Compound; Space group; Theory; Remark; Result
monoclinic Cs1 Pb1 Rb1 S4 Th1; P2/m, monoclinic; r²SCAN+SOC; -; volume 31 Å³/atom
monoclinic Cl1 Mg1 S2 Sb1; C2/m, monoclinic; r2SCAN; -; "hole mass (harmonic mean over directions) 1.885 m_e; highest zone-centre vibration of the computed cell 344.9 cm⁻¹"
tetragonal Al1 Mo2 Sb3; P-4m2, tetragonal; MACE-MPA-0 (machine-learned potential); doubtful: the cell is unstable against strain in DFT; "elastic constant C44 74.43 GPa; Poisson's ratio (Hill average) 0.334"
Cs2PbCl5Br; I4mm; PBEsol; without LO-TO splitting; highest zone-center phonon frequency 260 cm-1